r2SCAN+D3(BJ) gives monoclinic TlInCl6 (C2) (-1.2% biaxial strain parallel to (001)) a conduction-band effective mass of 0.84 mₑ. GGA-PBEsol predicts that tetragonal LuNbO4 (I4_1/a) (in the unit cell of LuBiO4) has a conduction-band effective mass of 2.00 mₑ.